AlSbO3 (R-3) by HSE06+D3 -> magnetization M 0.00 μB/atom
Mg$_{2}$FeTi$_{3}$N$_{6}$ (Imma) by r²SCAN -> magnetization M 0.00 μB/atom
Lu$_{2}$Ti$_{2}$O$_{5}$Se$_{2}$ (R3m) by r²SCAN -> magnetization M 0.00 μB/atom
Ti(NO$_{3}$)$_{4}$ (P2$_{1}$/c) by r2SCAN+rVV10 -> magnetization M 0.00 μB/atom
Ba$_{10}$V$_{6}$O$_{25}$ (P-6) by HSE -> magnetization M 0.00 μB/atom
MgZnSiO$_{4}$ (Pnma) by HSEsol -> magnetization M 0.00 μB/atom
BeCN$_{2}$ (P-1) by r²SCAN -> magnetization M 0.00 μB/atom
anatase HfO$_{2}$ by r²SCAN -> magnetization M 0.00 μB/atom